1. In4Bi3SbS12 in Pm: r²SCAN mean separation ⟨d⟩ between antimony and its 3 closest neighbors 2.565 Å, mean separation ⟨d⟩ between bismuth and its 3 closest neighbors 2.655 Å